Simulation summary

DFT-r2SCAN run on Cu6TaVS8 (space group F-43m) finished: formation energy = -0.72 eV per atom
DFT-r2SCAN run on CsPd3Tl3Pb2 (space group P-3m1) finished: formation energy = -0.23 eV per atom
DFT-PBE run on ZIS (space group C2/m) finished: formation energy = -0.52 eV per atom
r2SCAN+U run on manganese iron fluoride MnFeF₅ (space group C2) finished: formation energy = -2.76 eV per atom
r2SCAN+U run on KTi₂ICl₄ (space group C2/m) finished: formation energy = -1.75 eV per atom
DFT-PBE run on uranium arsenide U₂As₃ (space group Pnma) finished: formation energy = -0.62 eV per atom
r2SCAN+D4 run on TaI₄Br (space group I4) finished: formation energy = -0.60 eV per atom
DFT-r2SCAN run on sodium cadmium hydride Na₂CdH₄ (space group P2₁/m) finished: formation energy = -0.12 eV per atom
DFT-r2SCAN run on KCd2GaTe4 (space group I-4) finished: formation energy = -0.56 eV per atom
HSEsol run on strontium beryllium phosphide SrBe₂P₂ (space group I4/mmm) finished: formation energy = -0.82 eV per atom
DFT-r2SCAN run on rhodium boride Rh₅B₄ (space group P6₃/mmc) finished: formation energy = -0.41 eV per atom
DFT-HSE06 run on LiBaLaWO6 (space group P1) finished: formation energy = -2.78 eV per atom